1. Zr(CH2)(CH3) on Al-terminated D0₂₃-ZrAl3(110): rev-vdW-DF2 shortest bond from adsorbate Zr to surface Al 2.64 Å, shortest bond from adsorbate Zr to surface Zr 3.60 Å, shortest bond from adsorbate C to surface Al 2.10 Å, longest Zr-C bond length within the adsorbate 2.33 Å, Zr-H bond length within the adsorbate 2.28 Å, longest C-H bond length within the adsorbate 1.12 Å